First-principles data

Compound	Symmetry	Case	Functional	Remark	Substitution energy E_sub [eV]
Bi2Si3O9	No. 176	Sr on the Bi site, substitution level 1/4	DFT-PBEsol	-	-2.31
ZnPdF6	No. 148	Ga on the Zn site, substitution level 1/4	TM	doubtful: it includes the strain energy of another functional's geometry	-1.41
GaPt6Y	No. 123	Zn on the Ga site, substitution level 1/4	DFT-r2SCAN	-	0.32
Ir3UB2	No. 191	Fe on the Ir site, substitution level 1/18	PET-OMat-S (machine-learned potential)	-	0.27
ordered In0.8Al0.2N	No. 119	C on the N site (site 3 of 3), substitution level 1/25	SevenNet-0 (machine-learned potential)	-	2.83
CdHgS2	Pna21	P substituting for S (site 2 of 2), 1 in 16	DFT-r2SCAN	-	2.06
TiNb4C4	I4/m	B substituting for C, 1 in 16	SevenNet-l3i5 (machine-learned potential)	-	0.35
AgNaF2	No. 166	Hg on the Na site, substitution level 1/7	DFT-HSE06	doubtful: it includes the strain energy of another functional's geometry	4.82
Ni2RhNb	No. 59	Ru on the Rh site, substitution level 1/8	PET-MAD-S 1.6 (machine-learned potential)	-	0.58
In9LaCa2	No. 123	Cd on the In site (site 4 of 4), substitution level 1/18	BEEF-vdW	doubtful: it includes the strain energy of another functional's geometry	0.10
Hg3Cd3S4Te2	No. 156	Bi on the Te site (site 1 of 2), substitution level 1/6	PET-OMat-S+D3(BJ) (machine-learned potential)	-	1.15
1T'-tantalum ditelluride	No. 12	Ti on the Ta site (site 1 of 2), substitution level 1/9	rev-vdW-DF2	-	-0.96
ZrRh2Cu	Fm-3m	Co substituting for Cu, 1 in 8	DFT-r2SCAN	doubtful: the run may have ended in a false, metastable or unconverged electronic or spin state	0.39
Al9Pd13	No. 164	Pt on the Pd site (site 1 of 4), substitution level 1/26	DFT-PBEsol	-	-0.04
antiferrodistortive strontium titanate	-	vanadium on the Sr site, substitution level 1/8	vdW-DF	doubtful: it includes the strain energy of another functional's geometry	5.56
Nb5Se4	No. 87	Sn on the Nb site (12-fold site), substitution level 1/15	DFT-r2SCAN	-	2.10